In3AlNSb3 [Pmm2]
functional: DFT-PBE
a: 4.304 Å
b: 4.356 Å
c-axis length: 12.28 Å
ρ_calc: 5.416 g/cm^3
avg. NN distance rNN: 2.585 Å
smallest first-neighbour distance of indium: 2.361 Å

Mo2CoNiP2 [P-62m], +0.5% biaxial strain in the (0001) plane
functional: MACE-MPA-0 (machine-learned potential)
cell volume per atom: 12 A^3/atom

Mo2SeTe3 [P3m1], +2.4% biaxial strain parallel to (0001)
functional: HSE06@PBE
theoretical min. direct gap: 1.156 eV

SnCdGe2N4 [Cm]
functional: DFT-r2SCAN
cell volume per atom: 14 A^3/atom

Ge4SSe3 [Pm], ε = +1% along [010], all other strain components zero
functional: DFT-PBE
remark: doubtful
reciprocal of the direction-averaged inverse hole effective mass: 0.571 mₑ

Sr2HfO4 [I4/mmm], on the lattice of Sr2RhO4
functional: LAK
theoretical energy gap: 4.9 eV

calcite-type GaBO3, +3% biaxial strain in (10-10), no Poisson relaxation
functional: DFT-r2SCAN
E_strained − E_unstrained: 21.30 meV atom⁻¹
avg. in-plane stress (+ = tension): 12.18 GPa

Ni2Ag3Cu2Ga [Pmmm]
functional: DFT-PBE
d_max from Cu to its first coordination shell: 2.785 Å

Hf2MoCN2 [P3m1]
functional: DFT-PBE
remark: doubtful: it includes the strain energy of another functional's geometry
E_f: -1.1 eV per atom

ReAl [P4/mmm], in the MnAl lattice
functional: DFT-PBE
avg. NN distance rNN: 2.615 Å
average of the 12 shortest interatomic distances from the Re site: 2.660 Å

LaZnPO [P4/nmm], -0.5% biaxial strain parallel to (100)
functional: DFT-r2SCAN
electron effective mass: 0.26 mₑ

SnGeTi2O8 [Pmmm], +0.8% [001] uniaxial strain
functional: DFT-HSE06
remark: doubtful: it includes the strain energy of another functional's geometry
E_strained − E_unstrained: 1.625 meV atom⁻¹